Calculated properties

Al5AsO9 (space group No. 36) was studied in DFT (r2SCAN), where its energy of formation equals -2.95 eV per atom.